Simulation summary

Crystal	Space group	Theory	Theoretical minimum direct band gap [eV]
Rb2S	Pnma	PBE	1.875